DFT results

r²SCAN gives ZrSnTaSe₄Te₂ (Cm, no. 8) (remark: doubtful: the cell and its end members may not have kept one structure) an energy of mixing from Sn2TaSe4Te2 and Zr2TaSe4Te2 in the C2/m structure of -4.039 meV/atom.